When V$_{2}$SiSe$_{5}$ (P2$_{1}$/m) is calculated with r²SCAN+rVV10, the largest atom-resolved magnetic moment is 1.84 μ_B, the volume magnetization μ$_{0M}$ is 0.27 T and the min(E$_{non}$-FM) − E$_{FM}$ is 1 meV per magnetic atom.

When Mn$_{3}$Fe$_{4}$Pd (Fmmm) is calculated with r²SCAN, the largest atom-resolved magnetic moment is 3.68 μ_B, the volume magnetization μ$_{0M}$ is 2.47 T, the abs((N_↑ − N_↓)/(N_↑ + N_↓)) at E$_{F}$ is 52 % and the min(E$_{non}$-FM) − E$_{FM}$ is 7 meV per magnetic atom.

We ran r²SCAN+U on Cu$_{5}$Cr$_{2}$TiO$_{8}$ (C2/m) (remark: the magnetic order is undecided) and found that its largest atom-resolved magnetic moment is 2.37 μ_B, its volume magnetization μ$_{0M}$ is 0.32 T and its min(E$_{non}$-FM) − E$_{FM}$ is -40 meV per magnetic atom.

When Na$_{3}$LaOs$_{2}$Si$_{2}$O$_{12}$ (C2) is calculated with HSE06, the largest atom-resolved magnetic moment is 1.42 μ_B, the volume magnetization μ$_{0M}$ is 0.00 T and the min(E$_{non}$-FM) − E$_{FM}$ is -12 meV per magnetic atom.

When CaGd$_{2}$O$_{4}$ (Fd$\bar{3}$m) is calculated with r²SCAN, the largest atom-resolved magnetic moment is 6.86 μ_B, the volume magnetization μ$_{0M}$ is 0.00 T and the min(E$_{non}$-FM) − E$_{FM}$ is -4 meV per magnetic atom.

We ran r²SCAN on YScMnNiIr (P2$_{1}$/c) and found that its largest atom-resolved magnetic moment is 3.75 μ_B, its volume magnetization μ$_{0M}$ is 0.00 T, its abs((N_↑ − N_↓)/(N_↑ + N_↓)) at E$_{F}$ is 0.00 % and its min(E$_{non}$-FM) − E$_{FM}$ is -95 meV per magnetic atom.

We ran r²SCAN on CoRhPt (I4mm) and found that its largest atom-resolved magnetic moment is 2.29 μ_B, its volume magnetization μ$_{0M}$ is 1.00 T, its abs((N_↑ − N_↓)/(N_↑ + N_↓)) at E$_{F}$ is 39 % and its min(E$_{non}$-FM) − E$_{FM}$ is 47.7 meV per magnetic atom.

We ran r²SCAN on CaFeIn3O4 (R-3m) (remark: the magnetic order is undecided) and found that its largest atom-resolved magnetic moment is 3.97 μ_B and its volume magnetization μ$_{0M}$ is 0.00 T.

When TiWSn2 (P-3m1) is calculated with r²SCAN, the largest atom-resolved magnetic moment is 0.86 μ_B, the volume magnetization μ$_{0M}$ is 0.02 T and the abs((N_↑ − N_↓)/(N_↑ + N_↓)) at E$_{F}$ is 12 %.

When Fe2NiPdAl4 (R-3m) is calculated with r²SCAN+rVV10, the largest atom-resolved magnetic moment is 1.71 μ_B, the volume magnetization μ$_{0M}$ is 0.00 T, the abs((N_↑ − N_↓)/(N_↑ + N_↓)) at E$_{F}$ is 0.00 % and the min(E$_{non}$-FM) − E$_{FM}$ is -106 meV per magnetic atom.

When FeAlGe$_{2}$ (P$\bar{3}$m1) is calculated with r²SCAN (remark: the magnetic order is undecided), the largest atom-resolved magnetic moment is 2.51 μ_B, the volume magnetization μ$_{0M}$ is 0.00 T, the abs((N_↑ − N_↓)/(N_↑ + N_↓)) at E$_{F}$ is 0.00 % and the min(E$_{non}$-FM) − E$_{FM}$ is -1 meV per magnetic atom.

We ran r²SCAN on Zr$_{3}$Mo$_{2}$Co$_{2}$Si$_{2}$ (P2$_{1}$) (remark: the magnetic order is undecided) and found that its largest atom-resolved magnetic moment is 1.38 μ_B, its volume magnetization μ$_{0M}$ is 0.00 T, its abs((N_↑ − N_↓)/(N_↑ + N_↓)) at E$_{F}$ is 0.00 % and its min(E$_{non}$-FM) − E$_{FM}$ is -2 meV per magnetic atom.

We ran r²SCAN on Mn$_{6}$IrGa (Fm$\bar{3}$m) (remark: the magnetic order is undecided) and found that its largest atom-resolved magnetic moment is 3.84 μ_B, its volume magnetization μ$_{0M}$ is 0.66 T, its abs((N_↑ − N_↓)/(N_↑ + N_↓)) at E$_{F}$ is 4 % and its min(E$_{non}$-FM) − E$_{FM}$ is -183 meV per magnetic atom.

When MnFeF$_{6}$ (P1) is calculated with r²SCAN+U, the largest atom-resolved magnetic moment is 4.07 μ_B, the volume magnetization μ$_{0M}$ is 0.46 T and the min(E$_{non}$-FM) − E$_{FM}$ is -52 meV per magnetic atom.

We ran r²SCAN on Y$_{2}$ZnTi$_{2}$S$_{7}$ (C2/m) and found that its largest atom-resolved magnetic moment is 0.58 μ_B, its volume magnetization μ$_{0M}$ is 0.00 T and its min(E$_{non}$-FM) − E$_{FM}$ is -20.1 meV per magnetic atom.

We ran HSE06 on CsMnTe$_{2}$ (I$\bar{4}$m2) and found that its largest atom-resolved magnetic moment is 4.44 μ_B, its volume magnetization μ$_{0M}$ is 0.30 T and its min(E$_{non}$-FM) − E$_{FM}$ is 6 meV per magnetic atom.